EAM (force field) predicts that AgAl3 (space group P4/mmm) (-2% biaxial strain in the (001) plane) has a V/N of 16.5 Å3/atom.
PBE gives Sc2CuGeN4 (space group P-6m2) a V/N of 12.5 Å3/atom.